First-principles data

* Th2TcAl3 [P63/mmc]: derived from the RPA on the volume (on r²SCAN's orbitals) RPA-calculated Th mass loading per unit volume 6.13 g cm⁻³
* ThPS [#129]: derived from the RPA on the volume (on r²SCAN's orbitals) RPA-calculated Th mass loading per unit volume 6.03 g cm⁻³
* Th2AsON [#156]: derived from the RPA on the volume (on r²SCAN's orbitals) RPA-calculated Th mass loading per unit volume 7.76 g cm⁻³
* Th2NiP2 [P63/mmc]: derived from the RPA on the volume (on r²SCAN's orbitals) RPA-calculated Th mass loading per unit volume 7.47 g cm⁻³
* YTh2Si2 [P4/mbm]: derived from the RPA on the volume (on r²SCAN's orbitals) RPA-calculated Th mass loading per unit volume 6.21 g cm⁻³
* ThRuSi2 [#11]: derived from the RPA on the volume (on r²SCAN's orbitals) RPA-calculated Th mass loading per unit volume 5.22 g cm⁻³